Computed values

According to r2SCAN + SOC, RbLiZnH4 (space group P21/m) has a spin splitting of the valence band of 0.00 meV, a coefficient α of the SOC-induced valence-band spin splitting of 0.00 eV Å, a conduction-electron spin splitting of 0.00 meV and a conduction-band spin-splitting coefficient α of 0.00 eV Å.

At the HSE level, NaLiCdBr4 (space group Imma) shows a computed bandgap energy of 4.1 eV.

According to r²SCAN, FePd4Au3 (space group P4/mmm) has a real permittivity ε′ at 633 nm of -10 and an imaginary relative permittivity (2nk) at 633 nm of 18.

At the r²SCAN level, LaPt2Si2 (space group P4/nmm) shows a d_NN(Pt–Si) of 2.46 Å and a d_NN(La–Si) of 3.22 Å.

According to r2SCAN + SOC, C8H6N2 (space group P212121) has a r²SCAN energy gap with spin-orbit interaction of 2.77 eV.

At the r²SCAN level, La2YNi9 (space group R-3m) shows a ΔH_f of -0.3 eV per atom.

At the r²SCAN level, Ca2GaSn (space group P21/m) shows a partial DOS of Ca 3d states at E_F per eV and Ca atom of 0.30, a partial DOS of Ga 4s states at E_F per eV and Ga atom of 0.012, a partial DOS of Ga 4p states at E_F per eV and Ga atom of 0.54, a partial DOS of Sn 5s states at E_F per eV and Sn atom of 0.006 and a partial DOS of Sn 5p states at E_F per eV and Sn atom of 0.24.

At the r²SCAN level, Au7Al2Sn2 (space group P-1) shows a worst-axis resistivity scaling figure of merit ρ_0 × λ of 17.5 ×10⁻¹⁶ Ω m².